Calculated properties

We ran r²SCAN on Ti2MoGe2 (#127) and found that its bulk elastic modulus is 169 GPa. When Sc5Zr5Ga6 (#38) is calculated with r²SCAN, the formation energy per atom is -0.6 eV per atom. We ran r²SCAN on YTaCo4B4 (P4/mmm) and found that its ρ is 8.64 g/cm³, its energy relative to competing phases is 40 meV/atom, its cohesive energy of the solid is 6.02 eV per atom and its Fermi-level density of states is 0.50 per eV per atom. When Sc3IrO (#63) is calculated with r²SCAN, the hyperbolic window width ΔE is 0.00 eV, the C* value in CIELAB colour space is 10, the L* is 72, the colour coordinate a* is 2, the b* is 10 and the smallest eigenvalue of the plasma frequency tensor is 1.88 eV. When MnFeGaO4 (#74) is calculated with r2SCAN+U, the bulk elastic modulus is 185 GPa. We ran r²SCAN on CaNb2O4 (#57) (temperature: 300) and found that its κL along c at 300 K (r2SCAN-BTE) is 4.94 W/mK. When Mg3HgTe4 (#215) is calculated with HSE, the HSE06 BTE lattice thermal conductivity κL in the best-conducting direction at 300 K is 3.01 W/mK and the HSE06 isotope effect P = κ_pure/κ_nat − 1 on the lattice thermal conductivity at 300 K is 2.05 %. When the (120) Cu2CdGeSe2S2 surface (#31) is calculated with r²SCAN, the surface energy σ is 0.3 J/m2. We ran HSE06+D3 on LaI2Br (Cmcm) and found that its formation energy per atom is -1.9 eV per atom. We ran Boltzmann equation in the hybrid HSE06 on fergusonite YNbO4 (#15) (temperature: 300, grain: 20) and found that its mean phonon thermal conductivity at 300 K from Boltzmann transport with the HSE06 hybrid functional is 4.71 W/mK, its smallest principal value of the HSE06 BTE lattice thermal conductivity tensor at 300 K is 3.73 W/mK, its highest-to-lowest directional ratio of lattice thermal conductivity κl at 300 K obtained by solving the BTE with HSE06 is 1.40, its mean relative phonon linewidth at 300 K (BTE, HSE06) is 2.56 %, its relative coherence contribution to the lattice thermal conductivity at 300 K (BTE, HSE06) is 10.00 % and its average lattice thermal conductivity at 300 K for a grain size of 20 nm (HSE06) is 2.84 W/mK. We ran r²SCAN on Ba3Ta6Si4O26 (#189) (temperature: 300) and found that its lattice contribution to the thermal conductivity at 300 K (directional average, single isotope per element, r2SCAN + BTE) is 3.50 W/mK, its four-phonon contribution to the total scattering rate of heat-carrying phonons at 300 K (BTE, r2SCAN) is 8.3 % and its Λ50 at 300 K (phonon BTE, r2SCAN) is 28.9 nm. We ran HSE on monoclinic Cu2SiS3 (Cc) and found that its net magnetization is 0.0 μB per atom. We ran r2SCAN+U on MnTi2O6 (#12) and found that its net magnetization is 0.0 μB per atom. We ran rev-vdW-DF2 on Bi4Te3S3 (#8) and found that its formation energy per atom is -0.3 eV per atom. We ran PBEsol, with the gap widened to HSE06's on CuCdAlS3 (C2221) (carriers: electrons) and found that its optical dielectric constant ε∞ with the gap opened to match HSE06 is 5.6 and its total (electronic + ionic) dielectric constant with the gap shifted to that of HSE06 is 8.3. When Nb2Te4O13 (Pc) is calculated with r²SCAN, the ρ is 5.28 g/cm³, the energy relative to competing phases is 14 meV/atom and the cohesive energy of the solid is 4.83 eV per atom. We ran r2SCAN with independent particles and HSE06's gap, where absorption reaches 1 per μm on Nd2EuS4 (#122) and found that its optical absorption edge taken at α = 1 μm⁻¹ is 1.67 eV. When BaAu2SiSe4 (#23) is calculated with Boltzmann equation in r2SCAN, the ratio of maximum to minimum directional lattice thermal conductivity at 300 K from the Boltzmann transport equation with the r2SCAN functional is 3.52, the κ_lat along the lowest-conductivity axis (T = 300 K, BTE, r²SCAN) is 0.38 W/mK, the mean phonon Γ/ω (r2SCAN, 300 K) is 3.6 % and the average κL at 300 K (BTE, r2SCAN) is 0.86 W/mK. When TmCuTe2 (P3m1) is calculated with r²SCAN, the shear modulus is 27 GPa and the Young's modulus is 69 GPa. When stannite CuZn2GaSe4 (I-42m) is calculated with r²SCAN, the κL along a at 300 K (BTE, r2SCAN) is 9.21 W/mK, the lattice thermal conductivity along the b axis at 300 K (BTE, r2SCAN) is 9.21 W/mK, the κL along c at 300 K (r2SCAN-BTE) is 10.00 W/mK, the Λ50 at 300 K (phonon BTE, r2SCAN) is 147.3 nm, the lattice contribution to the thermal conductivity at 300 K (directional average, single isotope per element, r2SCAN + BTE) is 9.64 W/mK and the four-phonon contribution to the total scattering rate of heat-carrying phonons at 300 K (BTE, r2SCAN) is 13.0 %. We ran r²SCAN on Y5Pd2 (C2/c) and found that its ρ is 5.65 g/cm³, its energy relative to competing phases is 11 meV/atom, its cohesive energy of the solid is 4.66 eV per atom and its Fermi-level density of states is 1.17 per eV per atom. We ran r²SCAN on the (111) Sr3MgGeN4 surface (#52) and found that its surface energy σ is 1.1 J/m2. When Cd4ZnTe5 (#82) (temperature: 300) is calculated with r²SCAN, the κL along c at 300 K (r2SCAN-BTE) is 4.22 W/mK. We ran r²SCAN on Gd3Co3Ga (#63) and found that its ρ is 8.64 g/cm³, its energy relative to competing phases is 52 meV/atom, its cohesive energy of the solid is 4.37 eV per atom and its Fermi-level density of states is 0.67 per eV per atom.